Computed values

Formula, System, Functional, Remark, r(Cu-H) [Å], Shortest Cu-Cu bond distance [Å], Cu-Cu bond length (max) [Å], d(Cu–Si_ads) [Å]
adsorbate-free Cu(100), "surface Cu atom (bonded to H and 8 Cu, and to Si of the adsorbate; 0.1 Å above the adsorbate-free surface's top heavy atom; one of 3 alike) beside reacted SiH3(NiPr2) (split into C6H16NSi (on Cu) and H (on Cu)), coverage 0.99 per nm²", r²SCAN+rVV10, other products may be lower, 1.65, 2.45, 2.72, 2.39